DFT-PBEsol gives PbSiGe2 (space group R3m) (on the lattice of SnSiGe2) a mean distance to the nearest neighbour of 2.447 Å and a mean distance from the Pb site to its 4 nearest neighbours of 2.621 Å.
PBE+U predicts that Ag4 Li3 Mn5 O12 (space group C2/m) has a volume of 12.1 Å³/atom.
GLLB-SC predicts that a sheet of Hf2S3Se has a hole mass (harmonic mean over directions) of 0.270 m_e.
PBE0@PBE gives Hf2 Mg1 O5 (space group Cmcm) (-1.6% strain applied along the [010] axis) a calculated band gap of 7.43 eV.
DFT-PBE gives Be15 Co8 Hf6 (space group Fm-3m) a volume of 11.2 Å³/atom.
DFT-PBE predicts that NiPt (space group R-3m) (+2% biaxial strain in the (0001) plane) has a lattice constant a of 2.768 Å, a lattice constant c of 12.57 Å, a density of 15.16 g/cm³, a mean distance to the nearest neighbour of 2.634 Å, a shortest distance from Ni to its first shell of neighbours of 2.634 Å and a longest distance from Ni to its first shell of neighbours of 2.768 Å.
DFT-PBE predicts that Cu1 Nb1 (space group P-6m2) has a density of states within about 0.2 eV of the Fermi level of 0.788 states/eV per atom and a mean Fermi velocity of 5.105 10⁵ m/s.
MACE-MPA-0 (machine-learned potential) predicts that Pt2Pd2GeSi3 (space group Pm) (remark: without LO-TO splitting) has a highest zone-center phonon of 338 cm-1.